DFT results

Compound, Functional, Remark, Cu vacancy migration energy along [1-10] [eV], Cu vacancy migration energy along [11-2] [eV], Self-interstitial migration barrier along [1-10] (Cu) [eV]
Cu self-diffusion along the Σ9 (111)/(-1-15)[1-10] asymmetric tilt grain boundary in fcc Cu, PBEsol, the same calculation in r2SCAN missed its lab check, 0.29, 0.72, 0.22